DFT results

We ran PBEsol+DMFT at 600 K with a fixed double counting, paramagnetic on the indium chromium sulfide In2CrS4 (Imma, No. 74) and found that its DMFT spectral gap in the paramagnetic state is 0.0 eV, its largest DMFT instantaneous on-site magnetic moment (z component) is 4.01 μ_B and its largest long-lived local moment of the paramagnet along a single axis from dynamical mean-field theory is 3.90 μ_B.

When Er2V2O7 (Fd-3m) (j: 0.1, double counting: following, bands: pbesol, kelvin: 600) is calculated with PBEsol+DMFT at 600 K with J = 0.1 eV, paramagnetic (remark: 4f levels left out; 4f moments left out), the DMFT spectral gap in the paramagnetic state is 0.8 eV, the largest long-lived local moment of the paramagnet along a single axis from dynamical mean-field theory is 0.90 μ_B and the largest DMFT instantaneous on-site magnetic moment (z component) is 1.45 μ_B.

When V4AlC3 MAX phase is calculated with PBEsol+DMFT at 600 K with a fixed double counting, paramagnetic, the DMFT spectral gap in the paramagnetic state is 0.0 eV, the DMFT quasiparticle mass enhancement m*/m_b is 1.21, the linear specific-heat coefficient γ (DMFT, per f.u.) is 8.2 mJ/(mol K²), the DMFT instantaneous local magnetic moment is 1.774 μ_B and the local magnetic moment at long times in dynamical mean-field theory is 0.11 μ_B.

We ran r2SCAN+DMFT at 600 K with a fixed double counting, paramagnetic on the vanadium cobalt boride V3Co20B6 (Fm-3m, No. 225) and found that its DMFT spectral gap in the paramagnetic state is 0.0 eV, its largest DMFT instantaneous on-site magnetic moment (z component) is 1.83 μ_B and its largest long-lived local moment of the paramagnet along a single axis from dynamical mean-field theory is 0.40 μ_B.

When the calcium cobalt arsenide CaCo5As3 (Cmcm, No. 63) is calculated with r2SCAN+DMFT at 600 K with a fixed double counting, paramagnetic, the DMFT spectral gap in the paramagnetic state is 0.0 eV, the largest DMFT instantaneous on-site magnetic moment (z component) is 1.44 μ_B and the largest long-lived local moment of the paramagnet along a single axis from dynamical mean-field theory is 0.36 μ_B.

We ran PBEsol+DMFT at 600 K with a fixed double counting, paramagnetic on intermetallic Mn2Pd3 (I4/mmm, No. 139) and found that its DMFT spectral gap in the paramagnetic state is 0.0 eV, its largest DMFT instantaneous on-site magnetic moment (z component) is 4.09 μ_B and its largest long-lived local moment of the paramagnet along a single axis from dynamical mean-field theory is 4.00 μ_B.

When the hafnium titanium nitride Hf2TiN (Immm, No. 71) is calculated with PBEsol+DMFT at 600 K with a fixed double counting, paramagnetic, the DMFT spectral gap in the paramagnetic state is 0.0 eV, the DMFT quasiparticle mass enhancement m*/m_b is 1.09, the linear specific-heat coefficient γ (DMFT, per f.u.) is 5.3 mJ/(mol K²), the largest DMFT instantaneous on-site magnetic moment (z component) is 1.54 μ_B and the largest long-lived local moment of the paramagnet along a single axis from dynamical mean-field theory is 0.11 μ_B.

We ran PBEsol+DMFT at 600 K with a fixed double counting, paramagnetic on intermetallic Fe3Rh (P-6m2, No. 187) and found that its DMFT spectral gap in the paramagnetic state is 0.0 eV, its DMFT quasiparticle mass enhancement m*/m_b is 3.48, its linear specific-heat coefficient γ (DMFT, per f.u.) is 52.3 mJ/(mol K²), its largest DMFT instantaneous on-site magnetic moment (z component) is 2.45 μ_B and its largest long-lived local moment of the paramagnet along a single axis from dynamical mean-field theory is 1.80 μ_B.